DFT results

zinc blende GaN co-doped with 12.5% Li and 12.5% Nb on the cation sites, stress-free, one quasi-random Ga36Li6Nb6N48 cell / HSE06 on r²SCAN+rVV10 geometries (remark: not checked against measurements) / energy relative to the wurtzite phase -45.0 meV per formula unit
c-silicon, potassium at an interstitial site, charge +1, no free-carrier scattering / HSE06 (partly with r²SCAN force constants) + T-matrix and Boltzmann transport (remark: the same calculation in r2SCAN missed its lab check on dopants that give free carriers) / phonon thermal conductivity at 300 K and a defect density of 1 × 10¹⁷ cm⁻³ 174 W m-1 K-1 / lattice thermal conductivity at 300 K for a defect concentration of 1 × 10¹⁸ cm⁻³ 171 W m-1 K-1 / κ_lat(300 K) at a defect concentration of 1×10¹⁹ cm⁻³ 153 W m-1 K-1 / lattice thermal conductivity at 300 K for a defect concentration of 1 × 10²⁰ cm⁻³ 94.7 W m-1 K-1 / lattice thermal conductivity (LTC) with 1 × 10^21 defects/cm^3 at T = 300 K 40.0 W m-1 K-1
the gas-phase dissociation YMe2(OH)⁻ → YMe(OH) + CH3⁻ / ωB97M-V//ωB97X-D3(BJ) (remark: not checked against measurements) / dissociation energy at 0 K 3.32 eV
incoming H atom adsorbed on Rh(111) with 7.9 CH₃ per nm² already on the surface, 1.01 nm² cell / r²SCAN+rVV10//rev-vdW-DF2 (remark: the same calculation in rev-vdW-DF2 missed its lab check on clean surfaces; the search may have missed a lower arrangement of the layer; the slab's lower magnetic state isn't used) / formation energy relative to H₂(g) -0.26 eV / weakening of adsorption relative to the clean surface (positive if weaker) 0.37 eV
a free-standing (100) film of 6 cation layers cut from monoclinic (P21/c) HfO2, with 1 NH3 taken up on each face per 27 Å² cell / r²SCAN+rVV10 (remark: not checked against measurements) / γ_surf (mean of both faces, relative to the crystal and free NH3 at 0 K) 1.15 J/m² / ΔE vs. bulk m-phase (P21/c) and free NH₃ at 0 K 325.3 meV per cation / ΔE_ads per NH₃ vs. the bare slab (exothermic if negative) -1.787 eV
t-Hf₀.₅Zr₀.₅O₂ (101) slab in vacuum (P42/nmc, 6 cation layers), indexed on a 3.6 × 3.6 × 5.2 Å cell, Hf and Zr in alternate planes, bare, doped with 1 La for Hf and 1 interstitial H per 45 Å² cell, dopants in the outermost cation layer / r²SCAN on r²SCAN+rVV10 geometries (remark: the same calculation in r2SCAN+rVV10 missed its lab check; the doped film is only metastable with the dopants in the middle) / segregation energy relative to the film center (negative if favorable) -2.576 eV per La
4H-SiC with a nitrided SiO₂ dielectric on its polar faces, N atom (bonded to 3 Si at 1.72 to 1.73 Å; 1.0 Å into the amorphous SiO2 from the interface at the Si face (0001) of 4H-SiC) in a stack / PBEsol ΔSCF on HSE06 geometries (remark: atoms' shifts narrowly missed their lab check; one small model of the interface) / E_B(N 1s) relative to E_VBM(4H-SiC), calibrated to one measured peak 396.75 eV
CH4 adsorbed on a free monolayer of WS2, coverage 0.72 per nm², intact / ωB97M-V//r²SCAN+rVV10 (remark: not checked against measurements) / E_slab+ads − E_slab − E_ads,free -0.14 eV
polar orthorhombic (Pca21) Hf0.5Zr0.5O2 with Ti on 6.25% of the cation sites, (001) film at 0% biaxial strain, one quasi-random Hf15Zr15Ti2O64 cell / r²SCAN+rVV10 (remark: not checked against measurements) / tr(ε^S)/3 (static, relative) 25.3 / static dielectric constant perpendicular to the film plane at constant strain 26.6 / ε_∞ (mean) 5.02 / ε_a at fixed strain (static, long axis) 21.7 / b-axis static k value at fixed strain 27.5 / static relative permittivity ε_r along the polar c-axis at constant strain 26.6
MeOH adsorbed on bare hexagonal La2O3(0001), coverage 0.83 per nm², reacted: split into CH3O (on La) and H (on La and O), 1 O-H bond opened / r²SCAN+rVV10 (remark: other products may be lower) / adsorption energy of the reacted state relative to the gas-phase molecule (negative if exothermic) -0.95 eV
amorphous In-Zn oxide (In:Zn = 1:3), In atom (bonded to 4 O; to 5 O without the defect; 2.45 Å from the defect) at an O vacancy holding one H (charge +1; as H on metal; the missing O was bonded to 2 In and 2 Zn; nearest metals Zn at 1.8 Å, Zn at 2.3 Å, In at 2.5 Å, In at 2.6 Å and Zn at 2.8 Å) / LAK on r²SCAN geometries (remark: such values missed their lab check, which had only other elements; a learned potential made the glass) / C_Q(¹¹⁵In) -152 MHz
perovskite-phase LaScO₃, (110) film at 0% biaxial strain, space group P-1, pseudocubic axes a ≤ b / PBEsol on r²SCAN+rVV10 geometries (remark: not checked against measurements) / mean Z*_aa(O) -2.67 e / mean Born effective charge Z*_bb of O -2.79 e / mean O Born charge Z* parallel to the c axis -2.79 e
InGaZnO₄ (amorphous, low density, 4.75 g/cm³), O atom (bonded to 1 In and 2 Zn; 3.10 Å from the defect) at an O vacancy holding one H (charge -1; as H on metal; the missing O was bonded to 2 In and 1 Zn; nearest metals In at 1.4 Å, In at 2.4 Å, Zn at 2.6 Å, Ga at 3.1 Å and In at 3.7 Å) / HSE06 on r²SCAN geometries (remark: such values missed their lab check; a learned potential made the glass; metals trap two of the electrons, and in HSE06 such forms are almost never as stable as charge +1) / electric quadrupole coupling constant C_Q of the O-17 nucleus 5.06 MHz
gaseous InMe2(OCH2CF3), name: dimethyl(2,2,2-trifluoroethoxo)indium / B2GP-PLYP-D3(BJ)//ωB97X-D3(BJ) (remark: not checked against measurements) / vertical IP 9.66 eV / adiabatic ionization energy (AIE) 8.74 eV / EA_adiab 0.73 eV / vertical electron detachment energy of the anion 1.76 eV
O segregant at the Ti-terminated Mo(110)/TiN(111) coincidence interface, one solute atom per 0.98 nm², matched at 14:13 surface cells, rotated by 0.8°, TiN strained by 0.2% and -2.7% / r2SCAN (remark: this method missed its lab check; an idealized interface, with no sites tried inside the TiN) / ΔW_sep per solute atom (Rice-Wang), solute on the TiN fracture surface, negative for embrittlement -2.08 eV / solute-induced change in the work of separation per unit area, with the solute left on the TiN fracture surface -0.34 J/m²
gaseous bis(cyclopentadienyl)dimethylzirconium (ZrCp2Me2), Zr atom (bonded to 12 C), isolated molecule / RPBE ΔSCF on r²SCAN+rVV10 geometries (remark: its lab check passed, but lacked some of these elements; its calibration, in a metal, may not carry over; less sure for a transition metal in a compound) / zirconium 3d5/2 ionisation energy referred to the vacuum level and calibrated against one measured line 185.64 eV
one lithium atom on an unsupported 1T-PtSe₂ monolayer with two selenium vacancies, one on each side, at the closest possible distance, at the transition state for passing through / r²SCAN+rVV10 / deformation energy, E_def, of the 2D sheet 0.90 eV
clean TiSi₂(001) with the C54 structure, Mo(CO)6 adsorbed, 1.57 nm² cell / transition-state theory on optB88-vdW//r²SCAN+rVV10 (remark: not checked against measurements; includes a rearrangement of the surface; the adsorbed molecule has a nearly broken bond; the slab has a lower form) / Arrhenius activation energy E_a,des for desorption of the intact molecule, T = 250 °C 2.77 eV / log10 of the molecular desorption rate constant in s⁻¹ at 150 °C -12.8 / log10 of the molecular desorption rate constant in s⁻¹ at 250 °C -6.4 / log10 of the molecular desorption rate constant in s⁻¹ at 350 °C -2.2 / log10 of the molecular desorption rate constant in s⁻¹ at 450 °C 0.9
surface reaction Al(C₂H₅)₂(ads) + CuI(ads) → Al(C₂H₅)₂I(ads) + Cu(ads) on Al-terminated θ-CuAl₂(001) / optB88-vdW//rev-vdW-DF2 (remark: the same calculation in rev-vdW-DF2 missed its lab check) / E_a relative to separately adsorbed reactants 0.54 eV
gaseous Ni(EtCp)H, name: (ethylcyclopentadienyl)hydridonickel / ωB97M-V//ωB97X-D3(BJ) / lowest-energy spin multiplicity 3
bare (0001)-oriented ruthenium surface, ordered monolayer of the sulfonic acid C18H38O3S (R-SO3H → RSO3* + ½ H2, R = octadecyl), 3.17 molecules per nm², 1 per cell / optB88-vdW on rev-vdW-DF2 geometries (remark: this kind of calculation missed its lab check; such changes were mostly too negative; noisy by about 0.05 eV) / ΔΦ -2.44 eV
amorphous GaZnO_x (Ga/Zn = 1/1), Zn atom (bonded to 4 O and 1 H; to 4 O without the defect; 1.89 Å from the defect) at interstitial H (charge -1; as H on metal; nearest metals Zn at 1.7 Å, Zn at 1.9 Å, Ga at 2.4 Å, Ga at 3.2 Å and Zn at 3.3 Å) / r2SCAN (remark: not checked against measurements; a learned potential made the glass; usually not the lowest form at this charge; without the cell's charged background, about 0.2 eV higher per unit of positive charge; with the core hole its sign may differ) / initial-state zinc 1s core-electron binding energy minus its mean value in the film without defects 0.32 eV / Zn 1s binding energy shift in the initial-state approximation, relative to the same atom without the defect -0.03 eV
isolated Cu⁰–Br⁰ atom pair, lowest electronic state found, classical scattering by the repulsive part of the potential, by centre-of-mass energy / scalar-relativistic Hartree-Fock (remark: not checked against measurements) / momentum-transfer cross section at 100 eV 3.67 Å² / momentum-transfer cross section at 300 eV 2.34 Å² / momentum-transfer cross section at 1000 eV 1.32 Å² / momentum-transfer cross section at 3000 eV 0.678 Å²
aqueous cleavage of the Si-N bond of Si(NH2)2(OH)-NHSiH3 (a cluster model of silicon nitride) by acetic acid, 3 further explicit waters, etchant at 1 mol/L, associative path / PBE0-D3(BJ)/SMD//B3LYP-D4 (remark: this method missed its lab check; in ωB97M-V/SMD it lies below a neighboring minimum, so is no barrier from that side) / ΔG(TS3, H transfer) vs. separated reactants at 25 °C -16.1 kJ/mol
homogeneous gas-phase ligand metathesis Zn(CH₃)₂ + SiH₃N(CH₃)₂ → Zn(N(CH₃)₂)(CH₃) + SiH₃CH₃ / PBE0-D3(BJ)//ωB97X-D3(BJ) (remark: not checked against measurements) / H(products) − H(reactants) at 298 K 19.9 kJ/mol
β-phase Si₃N₄(0001) with surface group densities of 6.0 nm⁻² (NH₂) and 6.0 nm⁻² (NH), reaction N-H* + MgCp2 → N-Mg(C5H5)* + CpH (first ligand exchange), 1.50 nm² cell / rev-vdW-DF2//r²SCAN+rVV10 (remark: r2SCAN+rVV10 missed its lab check on barriers; a higher saddle may lie on the way) / activation barrier relative to the adsorbed state 1.27 eV / apparent barrier referenced to separated reactants 0.66 eV / ΔE‡_rev (adsorbed products) 0.25 eV
C₉₆H₅₄ model of a-C:H at 36 at% H, one CH4 molecule, at one cell's bottleneck, centred 1.65 Å from the nearest atom of the undisturbed glass, closest contact H to H 1.74 Å, at the transition state / r²SCAN+rVV10 (remark: the glass is a bond-switching model) / guest harm. vib. freq. (highest, glass fixed) 3390 cm-1 / harmonic vibrational frequency of the guest's 2nd highest mode with the glass atoms frozen 3220 cm-1 / 3rd highest harmonic frequency from the guest-only partial Hessian 3200 cm-1 / ω_harm of the guest (4th highest mode, fixed host) 3070 cm-1 / ω_harm of the guest (5th highest mode, fixed host) 1570 cm-1 / ω_harm of the guest (6th highest mode, fixed host) 1560 cm-1
a-In–Ga–Zn–O with cation ratio In:Ga:Zn = 4:2:3, Zn atom (bonded to 4 O; 2.66 Å from the defect) at an O vacancy holding one H (charge -1; as H on metal; the missing O was bonded to 2 In and 1 Ga; nearest metals Ga at 1.7 Å, In at 2.1 Å, Zn at 2.7 Å, In at 3.4 Å and Zn at 3.5 Å) / r2SCAN (remark: such values missed their lab check; a learned potential made the glass; it may ionize in a larger cell; metals trap two of the electrons, and in HSE06 such forms are almost never as stable as charge +1; includes a lasting rearrangement of the glass) / ⁶⁷Zn NQCC (C_Q) 23.7 MHz / η (EFG) 0.63
amorphous InGaO_x (In/Ga = 3/1), O atom (bonded to 1 In and 2 Ga; 3.84 Å from the defect) at interstitial H (charge -1; as a hydroxyl; nearest metals Ga at 2.4 Å, Ga at 2.5 Å, In at 2.7 Å, Ga at 2.8 Å and In at 3.0 Å) / r2SCAN (remark: such values missed their lab check; a learned potential made the glass; it may ionize in a larger cell; metals trap two of the electrons, and in HSE06 such forms are almost never as stable as charge +1; includes a lasting rearrangement of the glass) / electric quadrupole coupling constant C_Q of the O-17 nucleus 5.99 MHz / η (EFG) 0.19
near-interface trivalent silicon (two N back bonds, one O back bond), Si₄O₅N₂ on Si(001), 4.1 Å into the amorphous Si4O5N2 from interface 1, total charge 0, reaction: Si• + HF → Si-F + H / r²SCAN+rVV10 (remark: one path at one site in one model; not checked against measurements) / E_a (forward) 2.05 eV / activation energy for the reverse reaction, E_a,r 1.56 eV / ΔE_rxn 0.49 eV
zinc blende AlN co-doped with 4.17% Ca and 4.17% Hf on the cation sites, stress-free, one quasi-random Al44Ca2Hf2N48 cell / HSE06 on r²SCAN+rVV10 geometries (remark: this method missed its lab check) / theoretical VBM–CBM gap (counting any defect levels) 3.18 eV
a-MgSiO₃, reaction Mg-O + HF → Mg-F + H-O of one molecule with one Mg-O bond, at one 2.02 Å bond picked for a low product, with the attacked Mg bonded to 5 O, and the leaving O to 1 Si and 2 Mg at angles of 91° and 137° to the bond / r²SCAN+rVV10 (remark: a learned potential made the glass; other bonds change too; rough, as the saddle's unstable mode wasn't resolved; a higher saddle may lie on the way; counted from a lower form of the glass) / ZPE of the transition state minus that of the free gas and the empty glass 0.05 eV